First-principles data

Within HSE06 ΔSCF on r2SCAN geometries, a Ga atom (neighbours O at 1.85, 1.87, 1.96 and 2.11 Å; H at 1.61 Å; nearest metal Ga at 2.72 Å; 1.61 Å from the defect) at interstitial H (charge -1; as H on metal; nearest metals Ga at 1.6 Å, Ga at 1.8 Å, Ga at 2.6 Å, Zn at 2.7 Å and Zn at 3.4 Å) in amorphous InGaZnO₄ with a low mass density of 5.24 g cm⁻³ (remark: not checked against measurements; a learned potential made the glass; usually not the lowest form at this charge; without the cell's charged background, about 0.2 eV higher per unit of positive charge) is found to have a core-level Ga 2p binding-energy shift (relative to its element's mean in the defect-free film) of -0.30 eV.

A Ga atom (neighbours O at 1.88, 1.91, 1.93, 2.01 and 2.02 Å; nearest metal Ga at 3.13 Å) in amorphous Ga-Zn oxide (Ga:Zn = 1:1) (defect-free, quenched sample 2) was studied in HSE06 ΔSCF on r2SCAN geometries (remark: not checked against measurements; a learned potential made the glass), where its core-level Ga 2p binding-energy shift (relative to its element's mean in the defect-free film) equals -0.12 eV.

A Ga atom (with a share of the trapped electrons; neighbours O at 1.85, 1.87 and 1.95 Å; nearest metal In at 2.56 Å; 1.63 Å from the defect) at an O vacancy (charge 0; the missing O was bonded to 1 In, 2 Ga and 1 Zn; nearest metals Ga at 1.6 Å, In at 1.7 Å, Ga at 2.1 Å, Zn at 2.5 Å and Zn at 3.6 Å) in In-Ga-Zn oxide (amorphous, 1:2:1 metal atomic ratio) was studied in HSE06 ΔSCF on r2SCAN geometries (remark: not checked against measurements; a learned potential made the glass), where its core-level Ga 2p binding-energy shift (relative to its element's mean in the defect-free film) equals -0.78 eV.

Within LAK ΔSCF on r2SCAN geometries, a Ga atom (neighbours O at 1.84, 1.85, 1.88 and 1.92 Å; nearest metal Ga at 2.94 Å; 2.39 Å from the defect) at an O vacancy (charge +2; the missing O was bonded to 1 In and 3 Ga; nearest metals In at 2.0 Å, Ga at 2.2 Å, Ga at 2.4 Å, Ga at 2.8 Å and Ga at 3.3 Å) in indium gallium oxide (amorphous, 1 In per 5 Ga) (remark: not checked against measurements; a learned potential made the glass; includes a lasting rearrangement of the glass; without the cell's charged background, about 0.2 eV higher per unit of positive charge) is found to have a core-level Ga 2p binding-energy shift (relative to its element's mean in the defect-free film) of 0.70 eV.

Within HSE06 ΔSCF on r2SCAN geometries, a Ga atom (with a share of the trapped electrons; neighbours O at 1.86, 1.93 and 1.95 Å; nearest metal Ga at 2.50 Å; 1.68 Å from the defect) at an O vacancy (charge 0; the missing O was bonded to 2 Ga and 1 Zn; nearest metals Ga at 1.3 Å, Ga at 1.7 Å, Zn at 2.3 Å, Ga at 3.1 Å and Zn at 3.1 Å) in In-Ga-Zn oxide (amorphous, 1:3:6 metal atomic ratio) (remark: not checked against measurements; a learned potential made the glass) is found to have a core-level Ga 2p binding-energy shift (relative to its element's mean in the defect-free film) of -0.37 eV.

A Ga atom (with a share of the trapped electrons; neighbours O at 1.87, 1.88 and 1.99 Å; nearest metal Ga at 2.65 Å; 2.61 Å from the defect) at an O vacancy holding one H (charge -1; as H on metal; the missing O was bonded to 1 In and 2 Ga; nearest metals Ga at 2.0 Å, In at 2.1 Å, Ga at 2.2 Å, Ga at 2.6 Å and Ga at 3.4 Å) in In-Ga-Zn oxide (amorphous, 2:3:1 metal atomic ratio) was studied in HSE06 ΔSCF on r2SCAN geometries (remark: not checked against measurements; a learned potential made the glass; it may ionize in a larger cell; metals trap two of the electrons, and in HSE06 such forms are almost never as stable as charge +1; without the cell's charged background, about 0.2 eV higher per unit of positive charge), where its core-level Ga 2p binding-energy shift (relative to its element's mean in the defect-free film) equals -1.02 eV.

Within HSE06 ΔSCF on r2SCAN geometries, a Ga atom (with a share of the trapped electrons; neighbours O at 1.83, 1.87 and 1.91 Å; nearest metal Ga at 2.64 Å; 1.58 Å from the defect) at an O vacancy (charge 0; the missing O was bonded to 1 In and 2 Ga; nearest metals Ga at 1.6 Å, Ga at 1.6 Å, In at 2.1 Å, Zn at 3.2 Å and In at 3.2 Å) in In-Ga-Zn oxide (amorphous, 2:1:1 metal atomic ratio) (remark: not checked against measurements; a learned potential made the glass) is found to have a core-level Ga 2p binding-energy shift (relative to its element's mean in the defect-free film) of -0.17 eV.

Within LAK ΔSCF on r2SCAN geometries, a Ga atom (with a share of the trapped electrons; neighbours O at 1.87, 1.91 and 1.97 Å; nearest metal Ga at 2.54 Å; 3.46 Å from the defect) at interstitial H (charge -1; as a hydroxyl; nearest metals Ga at 2.4 Å, In at 2.7 Å, In at 2.8 Å, Ga at 3.1 Å and Zn at 3.4 Å) in In-Ga-Zn oxide (amorphous, 1:3:2 metal atomic ratio) (remark: not checked against measurements; a learned potential made the glass; metals trap two of the electrons, and in HSE06 such forms are almost never as stable as charge +1; without the cell's charged background, about 0.2 eV higher per unit of positive charge) is found to have a core-level Ga 2p binding-energy shift (relative to its element's mean in the defect-free film) of -0.17 eV.